First-principles data

crystal	symmetry	case	experimental value	theory	remark	result
PtLaGe2	Immm	(013)-oriented surface	-	DFT (r2SCAN)	-	surface energy 1.1 J/m2
RbErS2(0001) (R-3m)/SrF2(111) (Fm-3m) stack	-	-	-	r2SCAN+rVV10 with HSE06 band edges	4f levels left out	valence offset (film less substrate) 6.77 eV; conduction offset (film less substrate) 0.858 eV
interface between Sn(100) and SiO2(110) (rutile type)	-	-	Sn on SiO2: work of adhesion = 0.198 J/m² (1423 K, liquid metal, no Ti added, contact angle)	r2SCAN+rVV10	this method failed a lab check: a work of adhesion's change between two substrates	work of separation 0.600 J/m²; work of adhesion (at most twice the metal's surface energy) 0.597 J/m²; contact angle 89.7 degrees
MgB2(10-11) (P6/mmm) with a Na(110) (Im-3m) overlayer	-	-	-	r2SCAN+rVV10	-	work of separation 1.02 J/m²; shortest distance across 2.68 Å; contact potential -0.633 eV
CdTe/InSb on In0.75Al0.25Sb(110)	-	-	the interface of InSb with CdTe: valence band offset = 0.87 eV (in size, (100) face, room temperature deposit, not ordered, abrupt interface, soft X-ray photoemission)	HSE06+SOC	-	hole barrier from the first layer into the second -0.743 eV; calculated first layer's gap 1.26 eV
PtS2(0001) (P-3m1) with a Cu(100) (Fm-3m) overlayer	-	-	-	r2SCAN+rVV10	-	shortest distance across 2.22 Å; interface dipole -0.687 eV
VTi3C4	R-3m	-	-	DFT (r2SCAN)	-	volume 10 Å³/atom
AlCa3As3	Pnma	-	-	HSE06 with spin-orbit coupling where it matters, at 300 K	-	density-of-states mass of the holes in HSE06 0.52 mₑ
TiN(100) (Fm-3m) with a C(0001) (P63/mmc) overlayer, fit 2	-	-	-	r2SCAN+rVV10	-	work of separation 0.575 J/m²; shortest distance across 2.79 Å; contact potential 1.33 eV
Sc/GaP(110) metal-semiconductor junction	-	-	-	r2SCAN with HSE06 band edges	this method failed a lab check: a barrier's change between two contacts on one III–V crystal; this method failed a lab check: a barrier's change between two nitrides or other such compounds on Si or Ge	electron barrier 0.971 eV; hole barrier 1.26 eV
TmTl(100) (Pm-3m)/InS(100) (Pnnm), fit 2	-	-	-	r2SCAN+rVV10 with HSE06 band edges	this method failed a lab check: a barrier's change between two metals on one substrate; 4f levels left out	electron barrier 0.498 eV; hole barrier 1.39 eV
β-Ga2O3/β-Ga1.75Al0.25O3 on β-Ga2O3(−201)	-	-	-	a dielectric-dependent hybrid+SOC	this method failed a lab check: barrier for holes	hole barrier from the first layer into the second 0.0458 eV